{"compound": "(100) ordered W0.25Mo0.75C surface", "space_group": "No. 44", "system": "5.8 Å slab", "method": "DFT-PBEsol", "average nearest-neighbor distance [Å]": 2.079, "slab thickness d between the centres of the outermost atoms [Å]": 4.144, "closest atom–atom distance [Å]": 2.020}
{"compound": "(10-10) hcp hafnium metal surface", "system": "8.2 Å slab", "method": "DFT-PBEsol", "average nearest-neighbor distance [Å]": 3.038, "slab thickness d between the centres of the outermost atoms [Å]": 6.182, "closest atom–atom distance [Å]": 3.036}
{"compound": "barium tritelluride (BaTe3)", "space_group": "No. 113", "system": "(100) facet, 4.0 Å slab", "method": "DFT-PBEsol", "average nearest-neighbor distance [Å]": 3.132, "slab thickness d between the centres of the outermost atoms [Å]": 2.821, "closest atom–atom distance [Å]": 3.031}
{"compound": "barium monotelluride (BaTe)", "system": "(110) film, approximately 10 Å thick, with Pb on the outermost Ba sites", "method": "DFT-PBEsol", "average nearest-neighbor distance [Å]": 3.196, "vertical distance between the top and bottom atoms [Å]": 7.211, "substituent–host NN distance in the slab [Å]": 3.111}
{"compound": "LiBi", "space_group": "P4/mmm", "system": "(110) surface, 4.7 Å film", "method": "DFT-PBEsol", "average nearest-neighbor distance [Å]": 2.920, "slab thickness d between the centres of the outermost atoms [Å]": 2.067, "closest atom–atom distance [Å]": 2.920}
{"compound": "(10-10) ordered Mg0.5Zn0.5O surface", "space_group": "No. 166", "system": "5.3 Å slab", "method": "DFT-PBE", "average nearest-neighbor distance [Å]": 1.930, "slab thickness d between the centres of the outermost atoms [Å]": 5.817, "closest atom–atom distance [Å]": 1.772}
{"compound": "TaAsO5", "space_group": "P4/nmm", "method": "DFT-PBE", "remark": "doubtful", "average nearest-neighbor distance [Å]": 1.755, "c-axis length [Å]": 3.983}
{"compound": "Cd4IBr5Cl2", "system": "sheet", "method": "DFT-r2SCAN", "average nearest-neighbor distance [Å]": 2.761, "vertical distance between the top and bottom atoms [Å]": 3.419, "unit-cell parameter a [Å]": 7.993, "cell parameter along the b axis [Å]": 13.89, "mean I–neighbor distance (3 nearest neighbors) [Å]": 2.956, "mean Br–neighbor distance (3 nearest neighbors) [Å]": 2.795}
{"compound": "Li3NaC2O6", "space_group": "No. 12", "method": "DFT-PBE", "average nearest-neighbor distance [Å]": 1.557, "cell parameter along the b axis [Å]": 4.892, "mean Li–neighbor distance (6 nearest neighbors) [Å]": 2.283}
{"compound": "(010) Pt4Pd2Ge3 surface", "space_group": "No. 38", "system": "11.6 Å slab", "method": "DFT (LDA)", "average nearest-neighbor distance [Å]": 2.458, "slab thickness d between the centres of the outermost atoms [Å]": 9.802, "closest atom–atom distance [Å]": 2.361}
{"compound": "(110) fcc elemental iron surface", "space_group": "No. 225", "system": "7.4 Å slab", "method": "DFT-PBE", "average nearest-neighbor distance [Å]": 2.451, "slab thickness d between the centres of the outermost atoms [Å]": 6.254, "closest atom–atom distance [Å]": 2.434}
{"compound": "(11-20) Al5P3N2 surface", "space_group": "No. 160", "system": "7.2 Å slab", "method": "DFT-PBE", "average nearest-neighbor distance [Å]": 2.093, "slab thickness d between the centres of the outermost atoms [Å]": 6.484, "closest atom–atom distance [Å]": 1.817}
{"compound": "aluminium monoxycarbide (Al2CO)", "space_group": "No. 160", "system": "(11-20) facet, 6.5 Å slab", "method": "DFT-PBEsol", "average nearest-neighbor distance [Å]": 1.863, "slab thickness d between the centres of the outermost atoms [Å]": 5.255, "closest atom–atom distance [Å]": 1.810}
{"compound": "InAlCTe", "space_group": "R3m", "system": "(11-20) surface, 5.8 Å film", "method": "DFT-PBEsol", "average nearest-neighbor distance [Å]": 2.159, "slab thickness d between the centres of the outermost atoms [Å]": 4.511, "closest atom–atom distance [Å]": 1.890}
{"compound": "Al3Zn2", "system": "(010) film, parent-cubic {110} orientation, thickness of about 14 Å, with replacement of the outermost aluminum by tin", "method": "DFT-PBEsol", "average nearest-neighbor distance [Å]": 2.746, "vertical distance between the top and bottom atoms [Å]": 13.18, "substituent–host NN distance in the slab [Å]": 2.958}
{"compound": "(010) Co2WHfSi2 surface", "space_group": "No. 26", "system": "14.1 Å slab", "method": "DFT-PBE", "average nearest-neighbor distance [Å]": 2.396, "slab thickness d between the centres of the outermost atoms [Å]": 12.92, "closest atom–atom distance [Å]": 2.264}